oxygen interstitial at the 40.5° asymmetric Σ23 grain boundary (5 -14 3)/(-5 -13 6) in body-centered cubic molybdenum, site at rank 2 of 86 in descending stability according to a machine-learned interatomic potential, solute atoms per area 0.66 nm⁻² | DFT-PBEsol (remark: not checked against measurements) | solute energy relative to that at its most favourable site in bulk Mo (negative values indicate a segregation tendency) -2.56 eV